Calculated properties

crystal & space group & case & method & remark & surface energy [J/m2] \\
\hline
(110) nickel monosilicide surface & Pmmn, #59 & film thickness 8.8 Å & PET-OMat-S (machine-learned potential) & - & 0.97 \\
(100) TaNi4Ga surface & C2/m, #12 & film thickness 8.5 Å & HISS & doubtful: it includes the strain energy of another functional's geometry & 2.06 \\
(100) MgPt2Ni surface & I4/mmm, #139 & film thickness 7.8 Å & r2SCAN+rVV10 & doubtful: it includes the strain energy of another functional's geometry & 2.12 \\
(001) CsLiPbSe2 surface & C2/m, #12 & film thickness 9.8 Å & r2SCAN+rVV10 & - & 0.19 \\
(100) W2RuPt surface & I4/mmm, #139 & film thickness 3.9 Å & BEEF-vdW & doubtful: it includes the strain energy of another functional's geometry & 3.00 \\
(11-20) TlMnSbI6 surface & P312, #149 & film thickness 11.3 Å & SevenNet-0 (machine-learned potential) & - & 0.05 \\
(100) Sc4GeO8 surface & C2/m, #12 & film thickness 10.1 Å & HISS & doubtful: it includes the strain energy of another functional's geometry & 1.29 \\
(001) Nb3Al2C surface & P4_132, #213 & film thickness 3.5 Å & LDA & doubtful: it includes the strain energy of another functional's geometry & 2.89 \\
(110) TiRuRhIn surface & F-43m, #216 & film thickness 4.4 Å & PBEsol & - & 1.89 \\
(110) PtNi4Cu4 surface & I4/mmm, #139 & film thickness 10.7 Å & HSE03 & doubtful: it includes the strain energy of another functional's geometry & 1.80 \\
(100) ScAuAg surface & P4/nmm, #129 & film thickness 7.0 Å & PET-OMat-S (machine-learned potential) & - & 1.41 \\
Pb4SnTe5 & I4/mmm & (100) surface, 6.8 Å film & r2SCAN & - & 0.47 \\
Ca2Pd6Sb3 & P-62m & (10-10) surface, 6.6 Å film & r2SCAN & - & 0.87 \\
(100) HfIr8 surface & I4/mmm, #139 & film thickness 8.2 Å & LDA & doubtful: it includes the strain energy of another functional's geometry & 3.80 \\
(110) HgSnBi2 surface & Fm-3m, #225 & film thickness 13.5 Å & PBEsol & - & 0.29 \\
(100) Mn4GaAl surface & Cmmm, #65 & film thickness 3.9 Å & PBEsol & doubtful & 2.38 \\